DFT results

Crystal; Space group; Theory; Volume [Å³/atom]
monoclinic C13H18N2O3; P2_1, no. 4; r2SCAN+rVV10; 9